With rev-vdW-DF2, we obtain for Hg substituting for In (site 3 of 5) in In8PAs7 (space group Amm2) (1 in 16) a calculated energy separation between the highest filled and lowest empty states of 0.000 eV.
With PBEsol, we obtain for Ga substituting for In (site 4 of 4) in In2BAs3 (space group P3m1) (1 in 16) a calculated energy separation between the highest filled and lowest empty states of 0.000 eV.
With HSEsol, we obtain for Br substituting for S (3-fold site) in TlCuHfS3 (space group Cmcm) (1 in 18) a calculated energy separation between the highest filled and lowest empty states of 0.000 eV.
Calculations on a neutral Ga vacancy (next to 3 As and 1 Sb) in In2Ga4As5Sb (space group C2) (24-atom cell) with r2SCAN yield a calculated energy separation between the highest filled and lowest empty states of 0.000 eV.
With optB88-vdW, we obtain for InGa3As2Sb2 (space group C2) a calculated energy separation between the highest filled and lowest empty states of 0.048 eV.
With r2SCAN, we obtain for Re_In in cubic InN (1 in 16) (remark: doubtful: the moment doesn't fit the electron count, so bands are partly filled on this k-mesh) a calculated energy separation between the highest filled and lowest empty states of 0.000 eV.
Calculations on Co_Be in BeTe (space group F-43m) (1 in 16) with PBEsol yield a calculated energy separation between the highest filled and lowest empty states of 0.424 eV.
Calculations on In8Te3Se4S (space group Pm) with LDA yield a calculated energy separation between the highest filled and lowest empty states of 0.158 eV.
Calculations on a neutral Si vacancy in YTiSi2O7 (space group C2) (33-atom cell) with r2SCAN0 yield a calculated energy separation between the highest filled and lowest empty states of 3.675 eV, a net μ_spin per cell of 1 Bohr magnetons and a maximum local spin moment of 0.742 Bohr magnetons.
With WC, we obtain for YAsTe (space group Pnma) a calculated energy separation between the highest filled and lowest empty states of 0.000 eV.
With HSE06, we obtain for Sb substituting for Se in MgCd5S5Se (space group P3m1) (1 in 4) a calculated energy separation between the highest filled and lowest empty states of 0.000 eV.
With PBEsol, we obtain for As substituting for Si (site 1 of 4) in Ge3Si (space group P3m1) (1 in 12) a calculated energy separation between the highest filled and lowest empty states of 0.000 eV.
Calculations on Rh_Al in Ta3Al2C (space group P4132) (1 in 8) with PBEsol yield a calculated energy separation between the highest filled and lowest empty states of 0.000 eV.
With optPBE-vdW, we obtain for Ba3Ru4Ga4 (space group I-42m) a calculated energy separation between the highest filled and lowest empty states of 0.000 eV.
Calculations on In8Ga8Te15I (space group Imm2) with PBEsol yield a calculated energy separation between the highest filled and lowest empty states of 0.000 eV.
With r2SCAN, we obtain for Sn_Ge (site 1 of 2) in SrGe2 (space group R-3m) (1 in 16) a calculated energy separation between the highest filled and lowest empty states of 0.000 eV.
Calculations on Cl_Te in Ag2HgGeS3Te (space group Cm) (1 in 4) with PBEsol yield a calculated energy separation between the highest filled and lowest empty states of 0.000 eV.
Calculations on a neutral S vacancy in K2MoO3S (space group C2/m) (28-atom cell) with mBEEF yield a calculated energy separation between the highest filled and lowest empty states of 1.422 eV.
With HSE06, we obtain for neutral V_S (3-fold site) in Ti4PdS8 (space group I-4m2) (26-atom cell) a calculated energy separation between the highest filled and lowest empty states of 0.000 eV.
Calculations on In4NAs3 (space group P21) with HSE06 yield a calculated energy separation between the highest filled and lowest empty states of 0.021 eV.
With LDA, we obtain for neutral P_i in Ga3AlP4 (space group P-1) (32-atom cell) a calculated energy separation between the highest filled and lowest empty states of 0.000 eV.
With r2SCAN50, we obtain for Si_Ga (4-fold site) in Ga4VO8 (space group C2/m) (1 in 8) a calculated energy separation between the highest filled and lowest empty states of 5.674 eV, a net μ_spin per cell of 3 Bohr magnetons and a maximum local spin moment of 1.645 Bohr magnetons.
With HSE06, we obtain for Pd_Rh in ZrRh3B (space group Pm-3m) (1 in 24) a calculated energy separation between the highest filled and lowest empty states of 0.000 eV.
With HISS, we obtain for Ti_Ta in CuTa2O6 (space group P-1) (1 in 8) (remark: not the ground state) a calculated energy separation between the highest filled and lowest empty states of 2.652 eV, a net μ_spin per cell of 3 Bohr magnetons and a maximum local spin moment of 0.806 Bohr magnetons.